monoclinic CuZn5O6 in #8 | PBE | heat of formation: -1.22 eV per atom
cubic NbN in #225 | revPBE (remark: doubtful: it includes the strain energy of another functional's geometry) | heat of formation: -0.84 eV per atom; vs experiment: NbN (phase not stated): formation enthalpy -56.2 kcal/mol (298 K)